Computed values

BEEF-vdW predicts that an I-on-Br substitution (I_Br) in Ba3InSe4Br [Fmmm] (1 of 4 replaced) (remark: doubtful: it includes the strain energy of another functional's geometry) has a substitution energy of 0.81 eV.

AM05 predicts that a P-on-Se substitution (P_Se) (5-fold site) in SrLuCuSe3 [Cmcm] (1 of 18 replaced) (remark: doubtful: it includes the strain energy of another functional's geometry) has a substitution energy of 2.11 eV.

PBEsol gives an Au-on-Ag substitution (Au_Ag) in Ba2RhAgN [P4/mmm] (1 of 6 replaced) a substitution energy of -0.87 eV.

BLYP predicts that Pt substituting for Ru in Ru2Al3 [I4/mmm] (1 in 10) (remark: doubtful: it includes the strain energy of another functional's geometry) has a substitution energy of -0.67 eV.

r2SCAN gives Pt substituting for Ti in TiS [P63/mmc] (1 in 18) a substitution energy of 3.25 eV.

HSE06 gives a Pt-on-Nb substitution (Pt_Nb) in WC-type NbN (1 of 18 replaced) a substitution energy of 5.26 eV.

SevenNet-0 (machine-learned potential) predicts that Cd substituting for Sn (site 3 of 3) in Sr2MgPt2Sn3 [Cm] (1 in 12) has a substitution energy of 0.62 eV.

LDA gives a Pb-on-Cu substitution (Pb_Cu) in CuAu-ordered CuAlSe2 (1 of 8 replaced) (remark: doubtful: it includes the strain energy of another functional's geometry) a substitution energy of 1.91 eV.

PBEsol predicts that a Fe-on-Si substitution (Fe_Si) in Mn3Si [Fm-3m] (1 of 8 replaced) (remark: doubtful) has a substitution energy of 2.23 eV.

r2SCAN predicts that a Nb-on-Ir substitution (Nb_Ir) in CuNiIrS4 [Imma] (1 of 4 replaced) has a substitution energy of -1.81 eV.

PBEsol predicts that a Li-on-Ag substitution (Li_Ag) in Au3Ag [Cmmm] (1 of 8 replaced) has a substitution energy of -1.07 eV.

PET-OMat-S (machine-learned potential) predicts that a Br-on-Si substitution (Br_Si) in C40 CrSi2 [P6_222] (1 of 18 replaced) has a substitution energy of 4.89 eV.

r2SCAN predicts that a Pb-on-Ag substitution (Pb_Ag) in BeAg2SnTe4 [I-42m] (1 of 8 replaced) has a substitution energy of 0.46 eV.

PBEsol+D3 predicts that a Se-on-Cl substitution (Se_Cl) in Ba3SiCl2 [Immm] (1 of 10 replaced) (remark: doubtful: it includes the strain energy of another functional's geometry) has a substitution energy of 0.47 eV.

LDA gives a P-on-Te substitution (P_Te) in TaMo3Se7Te [P3m1] (1 of 4 replaced) (remark: doubtful: it includes the strain energy of another functional's geometry) a substitution energy of 0.35 eV.

r²SCAN+D3(BJ) gives Ge substituting for N (4-fold site) in LaTaN2O [P21/m] (1 in 12) a substitution energy of 4.31 eV.

r²SCAN+D3(BJ)-ATM gives a Sb-on-Sn substitution (Sb_Sn) in Mg2Sn2GeO8 [C2/m] (1 of 4 replaced) a substitution energy of 2.27 eV.

HSE06 predicts that a Si-on-Ga substitution (Si_Ga) (site 2 of 2) in InGa4Te7 [Pmn2_1] (1 of 8 replaced) (remark: doubtful: the run may have ended in a false, metastable or unconverged electronic or spin state) has a substitution energy of 0.58 eV.

MS0 predicts that a Cd-on-Zn substitution (Cd_Zn) in chalcopyrite ZnSnSb2 (1 of 8 replaced) (remark: doubtful: it includes the strain energy of another functional's geometry) has a substitution energy of 0.10 eV.

r2SCAN gives a Cr-on-Ir substitution (Cr_Ir) in IrO2 [P4_2/mnm] (1 of 8 replaced) a substitution energy of -3.84 eV.

PET-OMat-S (machine-learned potential) predicts that Al substituting for Ga in PuGa3 [P63/mmc] (1 in 18) (remark: not the ground state) has a substitution energy of 0.10 eV.

PBEsol predicts that Zn substituting for P in a sheet of AgP2VS6 (1 in 4) (remark: not the ground state) has a substitution energy of 0.90 eV.

r2SCAN predicts that an In-on-Al substitution (In_Al) (next to 9 Al and 3 Cu) in Ti4CuAl3 [P3m1] (1 of 12 replaced) has a substitution energy of 0.70 eV.

MS2 gives a Bi-on-Sn substitution (Bi_Sn) in Pb2Sn2Se3Te [Pmmm] (1 of 8 replaced) (remark: doubtful: it includes the strain energy of another functional's geometry) a substitution energy of 0.61 eV.